Computed values

hydrogen-covered Si(001) (2×1 reconstruction, lateral strain −3.0%), neutral Ga atom on Si's site, periodic cell with a 2.22 nm² cross section by r2SCAN+rVV10 → mean length of the Ga atom's bonds to the host (in the top atomic layer) 2.45 Å, mean length of the Ga atom's bonds to the host (in the second atomic layer) 2.39 Å, mean length of the Ga atom's bonds to the host (in the third atomic layer (between the dimer rows)) 2.38 Å, mean length of the Ga atom's bonds to the host (in the third atomic layer (under a dimer row)) 2.37 Å, mean length of the Ga atom's bonds to the host (in the fourth atomic layer (between the dimer rows)) 2.38 Å, mean length of the Ga atom's bonds to the host (in the fourth atomic layer (under a dimer row)) 2.34 Å